DFT results

TiMgLi₂O₄(100) slab (I-4m2), 10.1 Å thin film by r2SCAN => electron affinity 3.55 eV
Ca₂SrTe₃(010) slab (Immm), 16.1 Å thin film by HSE06 => electron affinity 2.52 eV
IrCdRbCl₆(11-20) slab (P312), 6.5 Å thin film by r2SCAN => electron affinity 5.30 eV
WBaO₄(001) slab (P2₁/m), 21.8 Å thin film by r2SCAN => electron affinity 3.58 eV
scheelite VScO₄(101) slab, 4.4 Å thin film by HISS => electron affinity 3.39 eV
AlCa₂GeAs(010) slab (P2₁/m), 8.5 Å thin film by r2SCAN+rVV10 => electron affinity 3.17 eV
Bi₂CsF₇(100) slab (Cmmm), 7.3 Å thin film by r2SCAN => electron affinity 2.54 eV
ScCsS₂(11-20) slab (P6₃/mmc), 9.6 Å thin film by r2SCAN => electron affinity 2.05 eV
ZnBeSe₂(100) slab (Pmn2₁), 9.5 Å thin film by r2SCAN => electron affinity 3.26 eV
Cs2AgCuO4 (Amm2), (010) surface, 7.8 Å film by r2SCAN => electron affinity 3.02 eV
Ga₆P₅As(10-10) slab (P31m), 5.8 Å thin film by SOGGA => electron affinity 4.53 eV
Sn₂ZrS₆ (P-31m), freestanding sheet, 3-layer slab by r2SCAN+D3(BJ) => electron affinity 5.84 eV
trirutile-type Bi₂MgO₆(001) slab, 14.7 Å thin film by HISS+SOC => electron affinity 6.05 eV
IrLiRb₂H₆(11-20) slab (P-3m1), 5.9 Å thin film by LDA => electron affinity 1.10 eV
In₂ZnSe₄, freestanding sheet by HSE03 (remark: doubtful) => electron affinity 6.56 eV
Au₂ScYGe₂(11-20) slab (P3m1), 8.7 Å thin film by r2SCAN+D3(BJ)+SOC => electron affinity 3.97 eV
ordered W₀.₂Mo₀.₈Se₂ (Cm), freestanding sheet, 2-layer slab by r2SCAN+SOC (remark: doubtful) => electron affinity 3.99 eV
CuB₂C₈N₈ (C2/m), freestanding sheet, 2-layer slab by r2SCAN+D3(BJ)-ATM => electron affinity 7.55 eV
AuNaSe₂(010) slab (P2₁/c), 8.4 Å thin film by HSE06 => electron affinity 4.42 eV
AlGaNSb(010) slab (Cc), 3.7 Å thin film by MS1 => electron affinity 3.53 eV
Sn₂CaTe₃(11-20) slab (P-3m1), 11.1 Å thin film by HISS => electron affinity 3.70 eV
Ga₂In₃As₂Sb₃(100) slab (I-4m2), 8.7 Å thin film by HSE06 => electron affinity 3.93 eV
AlIn₄N₃P₂(11-20) slab (R3m), 7.3 Å thin film by BEEF-vdW => electron affinity 4.67 eV
ordered Sc₀.₅Al₀.₅N(11-20) slab (P3m1), 6.6 Å thin film by HSE12 => electron affinity 1.73 eV
ordered In₀.₅Ga₀.₅As(010) slab (Pmc2₁), 21.6 Å thin film by PBEsol => electron affinity 4.42 eV
NaCNS(010) slab (Pnma), 10.0 Å thin film by r2SCAN => electron affinity 1.26 eV
ordered HfS₁.₆Se₀.₄ (C2/m), freestanding sheet, 1L by LDA => electron affinity 5.34 eV
GaAl4N2As3 (R3m), (11-20) surface, 7.3 Å film by HSE06 (remark: doubtful: the cells may differ in a second way, such as a distortion that only some of them made, so their differences needn't come from the stated change) => electron affinity 3.38 eV
InAsS₃, freestanding sheet by LDA => electron affinity 4.90 eV
Cd2Zn3S5 (C2), (100) surface, 4.4 Å film by PBEsol+D3(BJ) => electron affinity 4.56 eV
NbBa₂N₃(001) slab (C2/c), 13.1 Å thin film by r2SCAN => electron affinity 1.47 eV
AgSeO3 (P-1), sheet, 1 layer by HSE12s (remark: doubtful: this k-mesh is coarse for a metal) => electron affinity 6.40 eV